{"compound": "monoclinic Co₂Al₅", "space_group": "#12", "system": "Co-site Fe (Fe_Co), Fe doping level: 25%", "method": "PW91", "density of states within about 0.4 eV of the Fermi energy [states/eV per atom]": 0.451}
{"compound": "hexagonal AgAl", "space_group": "#187", "system": "neutral Al vacancy defect (Vac_Al), 36-atom simulation cell", "method": "PBE", "density of states within about 0.4 eV of the Fermi energy [states/eV per atom]": 0.236}
{"compound": "zinc-blende CdTe(110)", "space_group": "#216", "system": "thickness t = 14.0 Å", "method": "PBE", "CBM depth below vacuum [eV]": 4.13, "experiment": "CdTe (zinc blende, F-43m): electron affinity 4.28 eV (300 K)"}
{"compound": "cubic CsRbGeF₆(110)", "space_group": "#216", "system": "thickness t = 6.4 Å", "method": "HSE06@PBE", "ionization potential (IP) [eV]": 9.88}
{"compound": "diamond cubic Si(001)", "space_group": "#227", "system": "hydrogen-terminated film, 4.1 Å thick", "method": "PBEsol", "surface energy γ relative to the bulk crystal and gas-phase H₂ [J/m^2]": 0.491}
{"compound": "monoclinic ordered TiSi₀.₈₇₅Ge₀.₁₂₅", "space_group": "#12", "system": "Si-site Ga (Ga_Si) (site 3 of 4), 1 in every 14 substituted", "method": "PBEsol", "density of states within about 0.4 eV of the Fermi energy [states/eV per atom]": 0.607}
{"compound": "orthorhombic Al₂Cu(001)", "space_group": "#71", "system": "thickness t = 8.3 Å", "method": "PBE", "remark": "doubtful: it includes the strain energy of another functional's geometry", "surface formation energy [J/m^2]": 0.88}
{"compound": "monoclinic SbVSe₄", "space_group": "#10", "system": "two-dimensional structure, thickness of 2 layers", "method": "PBE+D3(BJ)", "E_vac − EF [eV]": 5.31}
{"compound": "ZrGa3", "space_group": "I4/mmm", "system": "(100) surface, 3.9 Å film", "method": "vdW-DF-cx", "E_vac − EF [eV]": 4.05}
{"compound": "trigonal Te", "space_group": "#154", "system": "substitutional Bi dopant (Bi_Te), 3.7% Bi doping, +1.6% biaxial strain in the (0001) plane", "method": "rev-vdW-DF2", "unit-cell edge length a [angstrom]": 4.464, "c [angstrom]": 5.904, "mean distance between the dopant and its 2 nearest neighbours [angstrom]": 3.000, "relative change in volume per atom [%]": -0.513}
{"compound": "monoclinic WMoS₂Te₂", "space_group": "#8", "system": "two-dimensional structure, layer number N = 1", "method": "HSE06@PBE", "CBM depth below vacuum [eV]": 3.61}
{"compound": "trigonal ordered In₀.₅Al₀.₅N", "space_group": "#156", "system": "N-site C (C_N) (next to 4 Al), C doping level: 25%", "method": "PBE", "remark": "doubtful", "net spin magnetic moment per cell [μ_B]": 0.280, "maximum atom-resolved spin moment [μ_B]": 0.123}
{"compound": "cubic InTe(001)", "space_group": "#225", "system": "thickness t = 15.7 Å", "method": "r2SCAN+SOC", "density of states within about 0.2 eV of the Fermi energy [states/eV per atom]": 0.430}
{"compound": "orthorhombic WSeTe", "space_group": "#58", "method": "rev-vdW-DF2", "unit-cell edge length a [angstrom]": 5.890, "length of lattice vector b [angstrom]": 13.78, "c [angstrom]": 3.418, "D_calc [g/cm3]": 9.352, "mean nearest-neighbour (NN) spacing [angstrom]": 2.608, "mean layer spacing [angstrom]": 6.888}
{"compound": "cubic Rb₄Cl₃F", "space_group": "#221", "method": "PBEsol", "mean atomic volume [Å³ per atom]": 32.6}
{"compound": "cubic Li₂MgPb", "space_group": "#225", "system": "neutral Pb vacancy defect (Vac_Pb), 32-site supercell, all Δμ = 0 relative to the elemental phases", "method": "SCAN", "remark": "doubtful: it includes the strain energy of another functional's geometry", "energy of formation [eV]": 2.34}
{"compound": "tetragonal ordered Cs₀.₅Li₀.₅Br(100)", "space_group": "#129", "system": "thickness t = 7.8 Å", "method": "PBE", "ionization potential (IP) [eV]": 5.84}
{"compound": "orthorhombic GeAsSe", "space_group": "#52", "system": "two-dimensional structure, layer number N = 1", "method": "PBE+D3(BJ)", "remark": "doubtful", "hole effective mass (harmonic mean over directions) [m0]": 2.661}
{"compound": "rhombohedral ordered Ge₀.₂₅Si₀.₇₅(112̄0)", "space_group": "#160", "system": "hydrogen-terminated film, 3.9 Å thick", "method": "PBEsol", "nucleus-to-nucleus film thickness excluding hydrogen atoms [angstrom]": 1.950, "minimum pair distance r_min (H atoms omitted) [angstrom]": 2.341}
{"compound": "monoclinic VNbSe₄", "space_group": "#10", "system": "two-dimensional structure, layer number N = 1", "method": "vdW-DF-cx", "remark": "doubtful: it includes the strain energy of another functional's geometry", "formation energy from the elements [eV atom⁻¹]": -0.70}
{"compound": "GeSb2Te4", "space_group": "R-3m", "system": "Sn substituting for Sb, 1 in 8", "method": "PBE", "density of states within about 0.4 eV of the Fermi energy [states/eV per atom]": 0.415}
{"compound": "ordered In₀.₅Ga₀.₅N", "system": "(112̄0)-oriented slab, about 8 Å thick, orientation given in the ordered crystal's axes, with aluminum in place of the outermost indium", "method": "PBE0@PBE", "calculated E_gap [eV]": 2.85}
{"compound": "orthorhombic As₄S₄TeSe", "space_group": "#44", "method": "rev-vdW-DF2", "formation energy from the elements [eV atom⁻¹]": -0.03}
{"compound": "SnSi5C6", "space_group": "P3m1", "system": "N substituting for C (site 2 of 6), 1 in 24", "method": "PBEsol", "unit-cell edge length a [angstrom]": 3.157, "c [angstrom]": 15.51, "mean distance between the dopant and its 4 nearest neighbours [angstrom]": 1.946, "relative change in volume per atom [%]": -0.451}